First-principles data

ωB97X-D3(BJ) predicts that the gas-phase oxidative addition Pt(CH3)2(cod) + HBr → PtH(CH3)2(cod)Br (cod: 1,5-cyclooctadiene) has an entropy of the singlet transition state relative to the separated reactants at 298 K and 1 bar of -149.2 J/(mol K) and a ZPE(TS) − ΣZPE(isolated reactants) for the singlet path of 4.5 kJ mol⁻¹.
r²SCAN predicts that Ge substituting for Al at the (101)[010] symmetric tilt grain boundary in θ-CuAl2 (substituting for Al 3.5 Å from the boundary plane, one solute atom per 0.92 nm²) (remark: not checked against measurements; a lower structure of the clean boundary exists) has an E_seg vs. substitutional solute in bulk CuAl2 (E_seg < 0: segregation favored) of -0.05 eV.